* LaPrSc2Pt4Ge4 (space group C2/m): MACE-MPA-0 (machine-learned potential) Voigt–Reuss–Hill shear modulus 40.01 GPa, VRH-averaged elastic modulus E 105.9 GPa, highest Γ-point phonon frequency of the simulation cell 239.5 cm⁻¹, ΔE_mix vs. P-3m1 LaScPt2Ge2 and P-3m1 PrScPt2Ge2 0.726 meV atom⁻¹, ν_VRH 0.323, longitudinal sound velocity v_l (polycrystalline) 3.940 km/s